DFT results

Ge1 O4 Sn2 Zn1 in Pm
functional: LDA
remark: doubtful: it includes the strain energy of another functional's geometry
mixing energy relative to Sn3ZnO4 and Ge3ZnO4 in the Pmm2 structure: 5.080 meV atom⁻¹

SnGe2ZnO4 in Pmm2
functional: LDA
remark: doubtful: it includes the strain energy of another functional's geometry
mixing energy relative to Sn3ZnO4 and Ge3ZnO4 in the Pmm2 structure: 6.268 meV atom⁻¹